Formula, Space group, Case, Method, Density [g/cm^3], Nearest-neighbor distance averaged over all atoms [Å], Lattice parameter a [Å], Unit-cell parameter c [Å], Shortest interatomic distance involving Li [Å], experimental value
hexagonal LiO, P63/mmc, initial structure: wurtzite, DFT (r2SCAN), 2.043, 1.919, 3.324, 3.896, 1.919, "LiO (hexagonal, P63/mmc): density 2.31 g/cm³ (298 K)"